Computed values

| formula | case | method | remark | result |
|---|---|---|---|---|
| gaseous SiF3⁺ | singlet, cation of: silicon trifluoride | ωB97X-D3(BJ) | - | ZPE 0.262 eV |
| an isolated pair of neutral N and La atoms | lowest electronic state found, classical scattering by the repulsive part of the potential, N striking La at rest, by laboratory energy | scalar-relativistic r2SCAN | not checked against measurements | nuclear stopping cross section at 110 eV 54.3 eV Å²; nuclear stopping cross section at 330 eV 99.2 eV Å²; nuclear stopping cross section at 1101 eV 159 eV Å²; nuclear stopping cross section at 3303 eV 216 eV Å² |
| aq. reaction producing GaBr(OH)<sub>2</sub>(H<sub>2</sub>O) + SbH<sub>3</sub> from HBr + Ga(OH)<sub>2</sub>(SbH<sub>2</sub>)(H<sub>2</sub>O) | undissociated species, c = 1 mol/L, pure H2O as implicit solvent only | LC-ωPBE-D3(BJ)/SMD//B3LYP-D4 | checked against only a few measurements | reaction free energy at 25 °C -71.8 kJ/mol |
| a-SiO<sub>2</sub> (4.1 OH/nm²) | Mo(CO)6 adsorbed on a full inhibitor layer of 2,2,6,6-tetramethyl-3,5-heptanedione (enol) (bound by Hthd + OH* → C11H19O2* + H2O; 1.4 per nm²), less one molecule per cell,, cell footprint 1.45 nm² | transition-state theory on ωB97M-V//r2SCAN+rVV10 | not checked against measurements; one patch of a glass that a learned potential made; the slab has a lower form; with estimated vibrations | activation energy for molecular desorption from the Arrhenius equation at 250 °C 0.77 eV; decadic logarithm of the molecular desorption rate constant in s⁻¹ at 150 °C 7.2; decadic logarithm of the molecular desorption rate constant in s⁻¹ at 250 °C 9.0; decadic logarithm of the molecular desorption rate constant in s⁻¹ at 350 °C 10.1 |
| SiH4 adsorbed on Si(100)-(2×1), with one NH2 and one H on each dimer, and every NH2 on the same side of the row | coverage 0.85 per nm², intact | CCSD(T)-corrected RPA+rSE//r2SCAN+rVV10 | not checked against measurements | E<sub>ad</sub> (negative values indicate attraction to the surface) -0.20 eV |
| Cu<sub>2</sub>O(100) surface bearing 5.6 bridging OH groups per nm², representing the native oxide of copper | reaction Mo(cht)(CO)3 → Mo(cht)(CO)2* + CO (Mo(cht)(CO)3 = tricarbonyl(cycloheptatriene)molybdenum), cell footprint 1.43 nm² | optB88-vdW//r2SCAN+rVV10 | r2SCAN+rVV10 missed its lab check on barriers | activation barrier from the adsorbed state 1.47 eV; transition-state energy relative to the separated reactants 0.48 eV |
| the gas-phase dissociative electron attachment e⁻ + GaFBr2 → GaBr2 + F⁻ | - | CCSD(T)//ωB97X-D3(BJ) | not checked against measurements | thermochemical threshold at 0 K 1.87 eV |
| second transition state in the aqueous cleavage of the Si-N bond of Si(OH)3-NHSiH3 (a cluster model of silicon nitride) by acetic acid | 3 further explicit waters, etchant at 1 mol/L, associative path; at this point: Si-N breaks | B3LYP-D4/C-PCM | - | distance between the central Si and the leaving N 2.472 Å; modulus of the imaginary frequency ω<sub>i</sub> 143 cm^-1 |
| fluorine-terminated rutile SnO<sub>2</sub>(110) (terminal F: 4.7 nm⁻², bridging F: 4.7 nm⁻²) after O → 2 F substitution at 3.1 sites/nm² | reaction O(surface) + 2 HF(g) → 2 F(surface) + H2O(g), simulation cell with a 1.29 nm² cross-section parallel to the surface | rev-vdW-DF2//r2SCAN+rVV10 | not checked against measurements; a rebuilt layer, which a real surface needn't reach; sensitive to the slab's thickness | ΔE<sub>r</sub> averaged over coverage from 0 to this value -0.27 eV; mean differential reaction energy over the coverage step from 2.3 per nm² to this coverage -0.64 eV |
| polar orthorhombic HfO<sub>2</sub> (space group 29) with a cation-site Ti fraction of 6.25% | polar-phase (001) in-plane lattice, ε<sub>∥</sub> = -3%, this phase in its lowest-energy epitaxial orientation, single quasirandom Hf<sub>30</sub>Ti<sub>2</sub>O<sub>64</sub> supercell | HSE06 on r2SCAN+rVV10 geometries | not checked against measurements | calculated E<sub>gap</sub> (counting any defect levels) 4.7 eV |
| Si-Sn bond breaking by F⁻(aq) in SiGeSn modeled as a SiH<sub>3</sub>-SnH<sub>3</sub> cluster | 3 additional explicit H₂O, etchant at 1 mol L⁻¹, associative reaction path | ωB97M-V/C-PCM//B3LYP-D4 | this method missed its lab check; the change with temperature is unreliable | log10 of the Eyring rate constant per bond (s⁻¹) at 80 °C and 1 M etchant 4.1 |
| 2H-MoSe2 (P63/mmc) with Br on 1.56% of the Se sites (5.0×10²⁰ cm⁻³) | bulk layered crystal, periodic array of neutral dopants, at the undoped r2SCAN+rVV10 lattice, no spin-orbit coupling | LAK on r2SCAN+rVV10 geometries | not checked against measurements; the sampled k-points may miss some valleys | Fermi level relative to the conduction band minimum of the undoped host at the same electron concentration with a jellium background 0.109 eV |